Formula & Space group & Theory & Computed energy gap [eV] \\
\hline
Y2Co2RhGe & C2/m & N12-SX & 0.00 \\